At the GGA-PBEsol level, As-site Sb (site 1 of 2) in B₅N₃As₂ (Cm) (substitution level 1/6) shows a ΔE_sub of 3.0 eV. According to r²SCAN, Zr substituting for V (next to 4 Al, 1 Mn and 9 V) in V4MnAl (P4/mmm) (1 in 16) has a ΔE_sub of 0.6 eV. At the PET-OMat-S (machine-learned potential) level, P-site Ge in Sr₂CaP₂O₈ (R3̄m) (substitution level 1/8) shows a ΔE_sub of 4.4 eV. According to GGA-PBEsol, Si-site Sb in SrAl₃Si (I4mm) (substitution level 1/5) has a ΔE_sub of 0.3 eV. According to r²SCAN, O substituting for N in Hf2ZrCN2 (C2/m) (1 in 10) has a ΔE_sub of -1.4 eV. According to r²SCAN, Sn-site In in Ni₂AuSn (I4/mmm) (substitution level 1/8) (remark: doubtful) has a ΔE_sub of -0.3 eV. At the optB88-vdW level, Zr-site Hf in Zr₂Ni₂GeSb (Fdd2) (substitution level 1/8) (remark: doubtful: it includes the strain energy of another functional's geometry) shows a ΔE_sub of 0.1 eV. According to PET-OMat-S (machine-learned potential), Ni-site In in V₃Ni (Pm3̄n) (substitution level 1/8) has a ΔE_sub of 1.6 eV. At the r²SCAN level, Bi-site Sb in BaPd₄Bi₂ (P4₂/mnm) (substitution level 1/8) shows a ΔE_sub of -0.6 eV. According to r²SCAN, O-site S (next to 1 P) in Y₂VPO₈ (I4̄m2) (substitution level 1/24) has a ΔE_sub of 4.3 eV. At the r²SCAN level, Ga-site Zn (site 5 of 8) in Ga₈P₂As₅Sb (Pm) (substitution level 1/16) shows a ΔE_sub of 0.6 eV. At the HSE level, In-site Mn (site 1 of 2) in c-In₂O₃ (substitution level 1/16) (remark: doubtful: it includes the strain energy of another functional's geometry) shows a ΔE_sub of -0.1 eV. At the GGA-PBEsol level, Ir-site Ca (site 1 of 2) in FeIr₃ (P4/mmm) (substitution level 1/24) shows a ΔE_sub of 1.5 eV. At the MACE-MPA-0 (machine-learned potential) level, Rh-site Au (site 2 of 3) in Sr₂Rh₄InAs₃ (C222) (substitution level 1/12) shows a ΔE_sub of 0.9 eV. At the r²SCAN level, Al-site Li (next to 7 Al and 5 Mn) in gamma2-Mn₅Al₈ (R3m) (substitution level 1/16) shows a ΔE_sub of 0.5 eV. At the r²SCAN level, Hf substituting for In in chalcopyrite CuInSe2 (I-42d) (1 in 8) shows a ΔE_sub of -0.3 eV.